1. ordered Mg0.25Cd0.25Hg0.25Zn0.25Te [Pm, monoclinic]: HSE mean atomic volume 33.3 Å³ per atom
2. ZnB2O4 [C2/c]: PBEsol+U v_t (polycrystal) 4.274 km/s, θ_D^el 720.7 K
3. ordered Sn0.5Si0.5PbO4 [Cmmm, orthorhombic]: GGA-PBEsol mean atomic volume 11.9 Å³ per atom
4. LaYRu2Co2B4 [C222, orthorhombic]: r²SCAN+SOC mean density of states in a window of roughly ±0.2 eV centred on E_F 0.251 states/eV per atom
5. AgAlSTe [I2_12_12_1, orthorhombic]: HSE computed VBM–CBM gap 1.94 eV
6. Pt2CoIn [P4/mmm, tetragonal]: HSE computed VBM–CBM gap 0.00 eV
7. BeHg7SSe7 [P3m1]: GGA-PBEsol mean atomic volume 26.9 Å³ per atom
8. NbRhCu4 [F-43m]: LDA mean atomic volume 12.2 Å³ per atom
9. Hf2TaNb5S12 [P1]: GFN1-xTB (tight binding) mean atomic volume 20.5 Å³ per atom
10. Li3NbO4 (trilithium niobate) [I4/mmm, tetragonal]: HSE computed direct band gap 2.690 eV
11. Ag3TaSSe3 [R3m, rhombohedral], (0001) plane strained biaxially by -1.5%: PET-OMat-S (machine-learned potential) strain-induced change in total energy 1.316 meV per atom, half-trace of the in-plane stress tensor (compression negative) -0.461 GPa
12. Co2Si (dicobalt silicide) [Fm-3m, cubic], in the unit cell of Ir2Si: LDA magnetic moment 0.35 μB per atom
13. Ta3Co2Cu [P-3m1, trigonal]: r²SCAN mean density of states in a window of roughly ±0.2 eV centred on E_F 0.746 states/eV per atom
14. D022 VNi3, strained +1.12% in shear between [100] and [001]: GGA-PBEsol (remark: without LO-TO splitting) top zone-centre optical mode 279 cm^-1
15. ordered Zr0.5Ti0.5C [P-3m1, trigonal], in the unit cell of ZrTiN2: r²SCAN mean NN distance 2.180 Å, C-site bond length averaged over the 6 nearest neighbours 2.214 Å
16. Ga6P3As2Sb [Pmm2]: GGA-PBEsol m_h* (harmonic average over directions) 0.129 m₀, modulus of rigidity (Hill average) 44.48 GPa, isotropic Young's modulus in the Voigt–Reuss–Hill (VRH) scheme 110.8 GPa, Hill-averaged Poisson ratio 0.246, empirically estimated Vickers hardness 6.716 GPa